DFT results

r²SCAN gives CaPr3Ni4 [P-6m2] (remark: 4f moments left out; the magnetic order is undecided) a magnetic moment of 0.0 μ_B/atom.